DFT results

PBEsol+D3(BJ) predicts that Cs3PSe2S (space group Cm) (remark: doubtful: it includes the strain energy of another functional's geometry) has an energy of mixing from Cs3PS3 and Cs3PSe3 in the R3m structure of 6.162 meV/atom.